Simulation summary

## C2H6BiN9OS (P-1), electrons
r2SCAN + spin-orbit coupling results
Seebeck coefficient at 600 K (doping 1e+18 per cm³): -721 μV/K
Seebeck coefficient at 600 K (doping 1e+19 per cm³): -522 μV/K
Seebeck coefficient at 600 K (doping 1e+20 per cm³): -322 μV/K
Seebeck coefficient at 600 K (doping 1e+21 per cm³): -112 μV/K

## CaZn2 (P63/mmc)
r2SCAN meta-GGA results
rms displacement along one axis at 298 K (Ca): 0.100 Å
rms displacement along one axis at 298 K (Zn): 0.108 Å

## monoclinic ScAsO3 (C2/c, no. 15), temp. 600 K
r2SCAN meta-GGA results
lattice thermal conductivity (a): 3.2 W/(m K)
lattice thermal conductivity (b): 2.0 W/(m K)
lattice thermal conductivity (c): 3.4 W/(m K)

## cubic Al3Mn2 (P4_132, no. 213), temp. 600 K
r2SCAN meta-GGA results
remark: metallic, and in good metals electrons carry most of the heat; the lattice part leaves out scattering by electrons, so may be too high
lattice thermal conductivity: 2.7 W/(m K)
isotopically pure lattice thermal conductivity: 2.7 W/(m K)
lattice thermal conductivity in 100 nm grains: 2.4 W/(m K)
lattice thermal diffusivity: 0.95 mm²/s
isochoric heat capacity: 2.88 MJ/(m³ K)
heat capacity weighted anharmonic linewidth percent of frequency: 2.4

## tetragonal InGeSbO6 (P4_2nm, no. 102)
r2SCAN meta-GGA results
rms displacement at 298 K (O, c): 0.062 Å
rms displacement at 298 K (O, perpendicular to c): 0.077 Å

## rhombohedral NiLaO3 (R-3c, no. 167), temp. 300 K
r2SCAN+U results
remark: metallic, and in good metals electrons carry most of the heat; the lattice part leaves out scattering by electrons, so may be too high
lattice thermal conductivity: 3.6 W/(m K)
isotopically pure lattice thermal conductivity: 3.6 W/(m K)
lattice thermal conductivity in 100 nm grains: 3.3 W/(m K)
lattice thermal diffusivity: 1.2 mm²/s
isochoric heat capacity: 3.01 MJ/(m³ K)
heat capacity weighted anharmonic linewidth percent of frequency: 3.7

## orthorhombic Ta3S2 (Aem2, no. 39)
r2SCAN meta-GGA results
remark: may be too low, without LO-TO splitting
highest phonon frequency: 395 cm-1

## tetragonal Sr2SiO3Cl2 (I4/m, no. 87)
r2SCAN meta-GGA results
remark: without LO-TO splitting
top optical phonon: 1052 cm-1

## rhombohedral Ag2GeTeO6 (R3, no. 146), negative charge carriers (e⁻)
HSE06 + spin-orbit coupling results
Seebeck coefficient at 600 K (doping 1e+18 per cm³): -428 μV/K
Seebeck coefficient at 600 K (doping 1e+19 per cm³): -236 μV/K
Seebeck coefficient at 600 K (doping 1e+20 per cm³): -82 μV/K

## Ag2ZnSiSe4 (I-4), electrons
r2SCAN + spin-orbit coupling results
Seebeck coefficient at 300 K (doping 1e+18 per cm³): -246 μV/K
Seebeck coefficient at 300 K (doping 1e+19 per cm³): -89 μV/K
Seebeck coefficient at 300 K (doping 1e+20 per cm³): -24 μV/K

## Mo2Se3S (P3m1), at 300 K
r2SCAN+rVV10 results
frequency below which heat is carried (50%): 75 cm-1
frequency below which heat is carried (90%): 134 cm-1

## tetragonal URh2O6 (P4_2/mnm, no. 136), temp. 600 K
r2SCAN meta-GGA results
lattice thermal conductivity: 9.7 W/(m K)
isotopically pure lattice thermal conductivity: 9.7 W/(m K)
lattice thermal conductivity in 100 nm grains: 6.9 W/(m K)
lattice thermal diffusivity: 3.0 mm²/s
isochoric heat capacity: 3.24 MJ/(m³ K)
heat capacity weighted anharmonic linewidth percent of frequency: 1.7

## monoclinic SnHgAg2Te2S2 (C2, no. 5), p-type conduction
HSE06 + spin-orbit coupling results
Seebeck coefficient at 600 K (doping 1e+18 per cm³): 565 μV/K
Seebeck coefficient at 600 K (doping 1e+19 per cm³): 383 μV/K
Seebeck coefficient at 600 K (doping 1e+20 per cm³): 220 μV/K
Seebeck coefficient at 600 K (doping 1e+21 per cm³): 105 μV/K

## monoclinic VMn2Se4 (C2/m, no. 12), temp. 600 K
r2SCAN meta-GGA results
remark: metallic, and in good metals electrons carry most of the heat; the lattice part leaves out scattering by electrons, so may be too high
lattice thermal conductivity (a): 1.2 W/(m K)
lattice thermal conductivity (b): 1.4 W/(m K)
lattice thermal conductivity (c): 1.0 W/(m K)

## orthorhombic Ag3Sm2CsTe5 (Cmcm, no. 63)
r2SCAN+rVV10 results
mean on site force constant (Cs): 31 N/m
mean on site force constant (Ag): 44 N/m
mean on site force constant (Sm): 85 N/m
mean on site force constant (Te): 89 N/m

## trigonal Ho2O2S (P-3m1, no. 164), temp. 300 K
r2SCAN meta-GGA results
frequency below which heat is carried (50%): 71 cm-1
frequency below which heat is carried (90%): 148 cm-1

## tetragonal TiPbO3
r2SCAN meta-GGA results
rms displacement at 298 K (Pb, c): 0.088 Å
rms displacement at 298 K (Pb, perpendicular to c): 0.091 Å
rms displacement at 298 K (Ti, c): 0.080 Å
rms displacement at 298 K (Ti, perpendicular to c): 0.064 Å
rms displacement at 298 K (O, c): 0.098 Å
rms displacement at 298 K (O, perpendicular to c): 0.089 Å

## trigonal VNbBaO6 (P3, no. 143), negative charge carriers (e⁻)
HSE06 + spin-orbit coupling results
remark: The electrons are so heavy that they may hop rather than move in bands, which the calculation assumes
Seebeck coefficient at 600 K (doping 1e+18 per cm³): -853 μV/K
Seebeck coefficient at 600 K (doping 1e+19 per cm³): -654 μV/K
Seebeck coefficient at 600 K (doping 1e+20 per cm³): -456 μV/K
Seebeck coefficient at 600 K (doping 1e+21 per cm³): -258 μV/K

## monoclinic Mo5Bi14O36 (C2, no. 5)
r2SCAN meta-GGA results
nearest neighbours (Mo–O): 1.75 Å
nearest neighbours (Bi–O): 2.08 Å

## orthorhombic Cs2LiNdB2O6 (Pbcm, no. 57)
r2SCAN meta-GGA results
static permittivity: 9.9

## monoclinic YP3O9 (Cc, no. 9)
r2SCAN meta-GGA results
mean phonon frequency (Y): 188 cm-1
mean phonon frequency (P): 647 cm-1
mean phonon frequency (O): 520 cm-1

## cubic BAs (F-43m)
r2SCAN meta-GGA results
band gap's slope at 300 K (by thermal expansion): 0.01 meV/K
band gap's zero point shift (by thermal expansion): 8 meV
band gap's shift at 300 K (by thermal expansion): 9 meV

## Nb5Sb4 (I4/m)
r2SCAN meta-GGA results
superconducting gap: 0.020 meV
London penetration depth: 83 nm
coherence length: 2700 nm
Sommerfeld coefficient with phonon enhancement: 15 mJ/(K² mol of formula units)
states of both spins at Fermi level: 0.51 per eV per atom
plasma energy: 2.8 eV

## orthorhombic Hf2MgO5 (Cmcm, no. 63), temp. 300 K
r2SCAN meta-GGA results
cubic forces at classical thermal displacements percent of harmonic: 14
four phonon percent of heat carrying phonons scattering: 7
tunnelling percent of conductivity: 3